Computed values

* InAl3N2As2 in P3m1: GGA-PBEsol V/N 17.4 A^3/atom
* MgHgSe2 in P-4m2, +3.6% biaxial strain parallel to (001): WC V/N 27.8 A^3/atom